DFT results

- the reaction SiIOC(CH3)(CHC(CH3)(O))* → acac* + SiI* on Co/Si-terminated CoSi(100), acac: acetylacetonate: harmonic transition-state theory on r2SCAN+rVV10//rev-vdW-DF2 (remark: the same calculation in rev-vdW-DF2 missed its lab check on barriers; the saddle has no imaginary mode on a rigid slab; close to its periodic image, so may depend on the cell's size; the barrier may be too low, as DFT didn't follow the whole path; the slab's lower magnetic state isn't used) log10(k_rev/s⁻¹) at 300 °C, per site at unit coverages 5.8
- originally adsorbate-free amorphous HfO2 following an uptake of 5.0 HF per nm², 1.20 nm^2 surface supercell: r2SCAN+rVV10 (remark: a rebuilt layer, which a real surface needn't reach; one patch of a glass that a learned potential made) Bader charge state (average net charge) of newly added F attached to 1 Hf -0.74 e, average F-Hf distance for added F with 1 bonded Hf neighbors 1.959 Å
- gas-phase ion-pair formation e⁻ + AlMe2(SiH3) → AlMe2⁺ + SiH3⁻ + e⁻: B2GP-PLYP-D3(BJ)//ωB97X-D3(BJ) (remark: not checked against measurements) 0 K thermochemical limit for the reaction 7.83 eV
- aqueous Ge(GeH3)3–H + H2O reaction (Ge–H cleavage, germanium cluster model), microsolvated by 3 additional waters, in pure water, direct adduct-free channel: LC-ωPBE-D3(BJ)/SMD//B3LYP-D4 (remark: this method missed its lab check; the change with temperature is unreliable; ωB97M-V's barriers for Ge and SiGe are far above those from measured etch rates) base-10 logarithm of the per-bond Eyring rate (s⁻¹) in neat water at 80 °C -18.1, base-10 logarithm of the per-bond Eyring rate (s⁻¹) in neat water at 160 °C -14.0
- Pca2₁ HfO2 with 3.12% Sn on the cation sites, fully relaxed, one Hf31SnO64 SQS, uniform switching through the tetragonal P4_2/nmc structure: GGA-PBEsol (remark: the same calculation in r2SCAN+rVV10 missed its lab check; real films switch at far lower fields) intrinsic coercive field from the maximum slope of the switching path, forward 17.8 MV/cm, intrinsic coercive field from the maximum slope of the switching path, backward 18.7 MV/cm
- regular C-C bond near the SiO2/4H-SiC interface (polar faces, model 4), 1.1 Å into the 4H-SiC from interface 1, the Si face, (0001), of 4H-SiC against SiO2, total charge +1, reaction: among the atoms of C-H-C, a step that breaks C-H and forms C-C and O-H: HISS (remark: one path at one site in one model; the products have a lower arrangement; not checked against measurements) reaction energy 0.08 eV
- amorphous Ga-Zn oxide (Ga:Zn = 2:1), O atom (bonded to 3 Ga and 1 Zn; to 2 Ga and 1 Zn without the defect; 3.16 Å from the defect) at an O vacancy holding one H (charge -1; as H on metal; the missing O was bonded to 2 Ga and 1 Zn; nearest metals Ga at 1.4 Å, Zn at 1.5 Å, Ga at 2.1 Å, Zn at 3.1 Å and Ga at 3.3 Å): r2SCAN meta-GGA (remark: not checked against measurements; a learned potential made the glass; metals trap two of the electrons, and in HSE06 such forms are almost never as stable as charge +1; without the cell's charged background, about 0.2 eV higher per unit of positive charge; with the core hole its sign may differ) initial-state O 1s core-level binding energy shift relative to the O average in the defect-free film -0.01 eV, initial-state chemical shift of the O 1s XPS binding energy from the same atom's defect-free value -0.33 eV
- W [Im-3m], dissolved Co: PBEsol on r2SCAN geometries (remark: the same calculation in r2SCAN missed its lab check on differences between solutes) equilibrium Ea for diffusion via vacancies, from the ground-state site 4.85 eV
- aqueous oxidation of the Si-Si bond of SiH2(OH)-Si(GeH3)3 (a cluster model of SiGe) by peracetic acid, 3 additional explicit water molecules, 1 M etchant, stepwise oxidation: r2SCAN-D4/SMD//B3LYP-D4 (remark: this method missed its lab check; the change with temperature is unreliable) log10(k_Eyring/s⁻¹) per bond at 80 °C with 1 mol/L etchant 2.2
- Mo(110), with half a layer of O in threefold hollows (2×1), surface Mo atom (bonded to O and 10 Mo, and to O of the adsorbate; 1.1 Å below the adsorbate-free surface's top heavy atom) beside intact adsorbed CF3COOH, coverage 0.89 per nm²: RPBE ΔSCF on r2SCAN+rVV10 geometries (remark: its lab check passed, but had no case like this; at best metastable, as a reacted form is lower) Mo 3d5/2 core-electron binding energy (CEBE) from EF on a scale anchored to one measured line 228.18 eV, molybdenum 3d5/2 core-electron binding energy shift (ΔCEBE) from the same level in the substrate 0.28 eV
- IGZO (InGaZnO4) [P2/m], oxygen–gallium divacancy, cation-ordered model, O sublattice site surrounded by 2 Ga + 2 Zn at 1.99 Å on average, spin moment 1 μB at charge +2 and 2 μB at charge +1, higher-energy local minimum at charge +2: DD-r2SCAN (remark: may be a broken-symmetry spin state; one charge is never the lowest (negative U)) configuration coordinate displacement ΔQ for the +2/+1 transition 3.04 amu^½ Å, maximum atomic displacement between charge states +2 and +1 0.15 Å
- amorphous mixed oxide of indium, gallium and zinc in the atomic proportions 2:3:1, In atom (bonded to 6 O; 3.37 Å from the defect) at interstitial H (charge -1; as a hydroxyl; nearest metals Ga at 2.5 Å, Ga at 2.7 Å, In at 2.8 Å, In at 3.0 Å and Ga at 3.2 Å): r2SCAN meta-GGA (remark: not checked against measurements; a learned potential made the glass; it may ionize in a larger cell; metals trap two of the electrons, and in HSE06 such forms are almost never as stable as charge +1; without the cell's charged background, about 0.2 eV higher per unit of positive charge; with the core hole its sign may differ) initial-state In 1s core-level binding energy shift relative to the In average in the defect-free film -0.37 eV, initial-state chemical shift of the In 1s XPS binding energy from the same atom's defect-free value -0.26 eV
- gaseous Hf(OSi(OSiH3)2(cyclo[CHCHCHCHCH]))CpCl2: ωB97X-D3(BJ) electric dipole magnitude 3.45 D
- reaction Ta((CH3)3CN)(N(CH3)2)(NH2)* + H* → Ta((CH3)3CN)(NH2)* + HN(CH3)2* on N-terminated ε-TaN(10-11): r2SCAN+rVV10//rev-vdW-DF2 (remark: the same calculation in rev-vdW-DF2 missed its lab check; the saddle is only one stage's, and another may be higher; a much lower path may exist; DFT didn't follow the whole path) Ea relative to separately adsorbed reactants 2.13 eV
- anatase titanium dioxide [I41/amd], interstitial H adjacent to an O-site vacancy, charge +1, atom: O with 3 Ti at 1.85 to 2.01 Å, 3.8 Å from the defect: r2SCAN ΔSCF (remark: such values missed their lab check; the H fills the vacancy) O 1s core-electron binding energy shift (ΔCEBE) relative to the pristine lattice 0.31 eV, initial-state contribution to the O 1s core-level shift relative to the perfect crystal 0.31 eV, screening contribution to the O 1s binding-energy shift with respect to the pristine crystal 0.00 eV
- aqueous conversion of [CdF(OH)(H2O)3] (distorted trigonal bipyramidal, singlet) to [CdF(OH)(H2O)] (T-shaped, singlet), balanced with H2O(l): r2SCAN-D4/SMD//B3LYP-D4 with no outer waters (remark: not checked against measurements; a structure keeps a stray imaginary mode) change in standard Gibbs free energy at 25 °C 16.3 kJ mol⁻¹
- pair of neutral Ni and Cd atoms in vacuum, lowest state found, positive when the dipole vector (− to +) points toward Cd: scalar-relativistic r2SCAN electric dipole moment at an internuclear distance of 2.2 Å 0.47 D, electric dipole moment at an internuclear distance of 2.4 Å 0.65 D
- hafnon (hafnium silicate), Cu incorporated on the Hf sublattice, charge-state-specific ground-state geometry: HSE06 hybrid DFT (remark: not checked against measurements) trace of the relaxation volume tensor for q = -2, EF at the VBM 1.0 Å^3, ΔV_rel (q = -2, EF = EC) -6.9 Å^3
- CH3Cl adsorbed on the Si-terminated C54 TiSi2(111) surface: detailed balance with unit sticking on r2SCAN+rVV10//rev-vdW-DF2 (remark: the same calculation in rev-vdW-DF2 missed its lab check on binding energies) log10 k_des(200 °C) in s⁻¹ 12.1, log10 k_des(300 °C) in s⁻¹ 12.5, log10 k_des(400 °C) in s⁻¹ 12.8
- monoclinic (P21/c) HfO2 with Te on 3.12% of the cation sites, stress-free, one quasi-random Hf31TeO64 cell: HSE06 on r2SCAN+rVV10 geometries (remark: not checked against measurements) energy difference from the polar Pca2_1 phase, E − E(Pca2_1) -72.5 meV per formula unit
- gaseous Ru(C4H6)(CO)3, name: (butadiene)tricarbonylruthenium: binary-encounter-Bethe (BEB) theory on Hartree-Fock orbitals with an ωB97M-V threshold (remark: not checked against measurements; Hartree-Fock's electronic state may differ from DFT's) Maxwellian electron-impact ionization rate coefficient at Te = 2 eV 5.8e-16 m³/s, Maxwellian electron-impact ionization rate coefficient at Te = 3 eV 4.1e-15 m³/s, Maxwellian electron-impact ionization rate coefficient at Te = 5 eV 2.5e-14 m³/s, Maxwellian electron-impact ionization rate coefficient at Te = 10 eV 1.3e-13 m³/s
- the gas-phase reaction [La(OtBu)3]2 → 2 La(OtBu)3: a collision-limit estimate on ωB97M-V//PBE0-D3(BJ) (remark: not checked against measurements) log10 k∞ (s⁻¹), upper bound, 200 °C -7.2, log10 k∞ (s⁻¹), upper bound, 300 °C -2.4, log10 k∞ (s⁻¹), upper bound, 400 °C 1.0
- gallium arsenide (GaAs), Bi incorporated on the As sublattice, neutral charge state, defect density 1×10²⁰ cm⁻³: r2SCAN + T-matrix and Boltzmann transport (remark: this method missed its lab check) κph at T = 200 K 33.3 W/(m K), κph at T = 400 K 18.9 W/(m K), κph at T = 600 K 13.2 W/(m K)
- solution equilibrium [Ga(H2O)6]^3+ + C2H7NO <=> [Ga(C2H7NO)(H2O)4]^3+ + 2 H2O with water as the solvent, ligand, in any protonation state: ethanolamine: ωB97M-V/SMD//B3LYP-D4 with no outer waters (remark: this method missed its lab check; the method's mean absolute error on like measurements is 8.1 log units) log10 of the association constant at 25 °C 9.8, standard Gibbs free energy of reaction at 25 °C -56.2 kJ mol⁻¹
- O-terminated TiN(111) with 1 ML O on the sites of the next N layer and H on 1/3 of the O atoms, reaction O-H* + Ru(chd)(CO)3 → O-Ru(CO)3(chd·H)* (Ru(chd)(CO)3 = tricarbonyl(1,3-cyclohexadiene)ruthenium), simulation cell cross-section 0.93 nm²: r2SCAN+rVV10 transition-state Bader charge of the reacting O atom -1.29 e, transition-state Bader charge of the reacting H atom 0.41 e, transition-state Bader charge of the reacting Ru atom 0.92 e, transition-state Bader charge of the reacting C atom -0.30 e
- the gas-phase ligand exchange ScCl3 + SiH2I2 → ScCl2I + SiH2ClI: ωB97X-D3(BJ) entropy of reaction at 298 K and 1 bar 13.2 J/(mol K), zero-point vibrational energy contribution to the heat of reaction 1.0 kJ mol⁻¹
- InF3 bulk [R-3c], etch reaction InF3(s) + 3 H2(g) → InH3(g) + 3 HF(g): ωB97M-V//r2SCAN+rVV10 (remark: only r2SCAN+rVV10 has a lab check's verdict) overall reaction energy, normalized per atom removed 4.48 eV
- gas-phase dissociative electron attachment e⁻ + Pt(CO)2(SMe2) → Pt(CO)2⁻ + Me2S: r2SCAN-D4//ωB97X-D3(BJ) (remark: not checked against measurements) 0 K thermochemical limit for the reaction -0.28 eV
- zirconium diboride (ZrB2) [P6/mmm], Mo diffusing by the vacancy mechanism, Zr-site substitutional–vacancy pair, vacancy also on the Zr site: RPBE on r2SCAN geometries (remark: not checked against measurements; may not be converged with the cell's size) impurity–vacancy binding energy (positive if attractive) 0.60 eV
- carbon (C) [Fd-3m], interstitial H adjacent to a native C interstitial, charge -1, Cs symmetry, further mode above the host's phonon bands: the only one, largest on a C with 4 C as neighbours: r2SCAN meta-GGA harmonic wavenumber 1387 1/cm
- dissociation of adsorbed cyclo[CH(CH3)CH2CH2CH2CH2] into cyclo[C(CH3)CH2CH2CH2CH2]* and H* on Pt(111): RPBE//rev-vdW-DF2 (remark: not checked against measurements) energy change of the surface reaction, each species adsorbed on its own 0.44 eV
- gas-phase dissociative electron attachment e⁻ + GaMe3(NMe3) → GaMe2(NMe3)⁻ + CH3: PBE0-D3(BJ)//ωB97X-D3(BJ) (remark: not checked against measurements) 0 K thermochemical limit for the reaction 2.85 eV